## Si(111), with one F on each top Si atom, after adsorbing 1.7 F per nm², reaction HF(g) → F(surface) + 1/2 H2(g), 1.15 nm² cell
r²SCAN+rVV10 results
remark: this method missed its lab check on metals; a rebuilt layer, which a real surface needn't reach
average reaction energy from zero to this coverage: -0.62 eV